Task: estimate the HSE06 result for Mo substituting for W (Mo<sub>W</sub>) in inverse trirutile WV<sub>2</sub>O<sub>6</sub> (1-in-4 replacement) (remark: doubtful: it includes the strain energy of another functional's geometry).
Answer: substitution energy E<sub>sub</sub> 2.06 eV

Task: estimate the r2SCAN+SOC result for Na substituting for Ca (Na<sub>Ca</sub>) (9-fold site) in Ca<sub>5</sub>Cu<sub>2</sub>Cd (Fmmm) (1-in-20 replacement) (remark: doubtful: it includes the strain energy of another functional's geometry).
Answer: substitution energy E<sub>sub</sub> 0.61 eV

Task: estimate the PBEsol result for Zn substituting for Sn (Zn<sub>Sn</sub>) in cubic BaSnO<sub>3</sub> (Pm-3m) (1-in-8 replacement) (remark: doubtful).
Answer: substitution energy E<sub>sub</sub> 4.43 eV

Task: estimate the PBEsol result for B substituting for Al (B<sub>Al</sub>) (site 1 of 3) in GaAl<sub>5</sub>N<sub>5</sub>P (R3) (1-in-10 replacement).
Answer: substitution energy E<sub>sub</sub> 1.59 eV

Task: estimate the r2SCAN result for P substituting for N in CrWCN (P3m1) (1 in 9).
Answer: substitution energy E<sub>sub</sub> 1.81 eV

Q: What does HSE06 give for Cl substituting for N (Cl<sub>N</sub>) in pyrite-type SiN<sub>2</sub> (1-in-16 replacement)?
A: The substitution energy E<sub>sub</sub> is 7.50 eV.

Q: What does r2SCAN give for Bi substituting for Ge in GeSi6C (Amm2) (1 in 4)?
A: The substitution energy E<sub>sub</sub> is 1.86 eV.

Task: estimate the r2SCAN+SOC result for As substituting for Ge in Zr4NiGe (I422) (1 in 4) (remark: doubtful: it includes the strain energy of another functional's geometry).
Answer: substitution energy E<sub>sub</sub> -0.99 eV

Q: What does HSE06 give for Zn substituting for Ag (11-fold site) in Au2Ag7 (P-62m) (1 in 21)?
A: The substitution energy E<sub>sub</sub> is -0.29 eV.

Task: estimate the PET-OMat-S (machine-learned potential) result for Cr substituting for Al (Cr<sub>Al</sub>) in γ-TiAl (P4/mmm) (1-in-16 replacement).
Answer: substitution energy E<sub>sub</sub> 1.02 eV

Q: What does PET-OMAD-S (machine-learned potential) give for As substituting for S (As<sub>S</sub>) in CdZn<sub>3</sub>S<sub>2</sub>Te<sub>2</sub> (P-4m2) (1-in-8 replacement)?
A: The substitution energy E<sub>sub</sub> is 1.69 eV.

Q: What does SevenNet-l3i5 (machine-learned potential) give for As substituting for Se (As<sub>Se</sub>) (site 2 of 4) in NbMo<sub>3</sub>Se<sub>8</sub> (P-6m2) (1-in-24 replacement) (remark: doubtful: it includes the strain energy of another functional's geometry)?
A: The substitution energy E<sub>sub</sub> is 0.80 eV.